Calculated properties

| formula | symmetry | case | method | remark | calculated E_gap [eV] | experimental value |
|---|---|---|---|---|---|---|
| LaRhNiSnSb | P4/nmm | - | DFT (r2SCAN) | - | 0.00 | - |
| Sc4RhCo3 | #123 | - | hybrid DFT (HSE06) | - | 0.00 | - |
| La6FeBi2 | P-62m | on the lattice of Y6FeBi2 | hybrid DFT (HSE06) | - | 0.00 | - |
| gallium | #229 | - | r2SCAN-L | - | 0.00 | Ga (Cmce): band gap = 0 eV (a metal, no gap) |
| Cs2ScAlC4O12 | P-1 | - | GW (G0W0 from HSE06) | - | 7.56 | - |
| FeMnPtPd2Ni3 | Pm | at 6 GPa | DFT (PBEsol) | - | 0.00 | - |
| B1 scandium mononitride | - | +0.75% biaxial strain in the (110) plane | TPSS | - | 0.00 | unstrained ScN (Fm-3m): band gap = 0.9 eV |
| Hf3B4 | Immm | - | HSEsol | - | 0.00 | - |
| Sn3Si2GeN8 | #8 | - | DFT (r2SCAN) | - | 1.60 | - |
| SrAuZn2Ga | #107 | - | DFT (r2SCAN) | - | 0.00 | - |
| Ca6SnSiO2 | #123 | - | DFT (r2SCAN) | - | 0.15 | - |
| MgCo2B2 | #139 | - | TM | - | 0.00 | - |
| WRu3 | Imm2 | -4.5% uniaxial strain along [001] | GAM | - | 0.00 | - |
| TaSiGe | #151 | -2.4% uniaxial strain along [0001] | HSE03 | - | 0.00 | unstrained TaSiGe (phase not stated): band gap = 0 eV (metallic, no gap) |
| silicon | #12 | +3.6% biaxial strain in the (010) plane | DFT (LDA) | - | 0.57 | unstrained Si (phase not stated): band gap = 1.12 eV (298 K, indirect, bulk) |
| NbPt3 | #221 | - | PBEsol+DMFT | - | 0.00 | - |
| Zr3Ti3CN2 | #157 | - | hybrid DFT (HSE06) | - | 0.00 | - |
| CaTiPb2O6 | F-43m | on the lattice of SrTiPb2O6 | revPBE0 | - | 4.17 | - |
| Ce2O2Cl5 | #65 | - | TASK | - | 0.00 | - |
| Ba2CrNbO6 | Fm-3m | +1.6% uniaxial strain along [111] | DD-r2SCANH | not the ground state | 3.46 | - |
| MgIn2SiN4 | #121 | +2.4% biaxial strain in the (001) plane, other dimensions held | HSE12 | - | 2.55 | - |
| Ni2Cu3 | #71 | -1% biaxial strain in the (100) plane | hybrid DFT (HSE06) | - | 0.00 | - |
| PbFI | - | sheet, +2% uniaxial strain in its plane, at right angles to a shortest lattice vector, other dimensions held | N12-SX | - | 3.20 | - |
| Zr4SnC2Sb | #187 | at 9 GPa | MS-B86bl | - | 0.00 | - |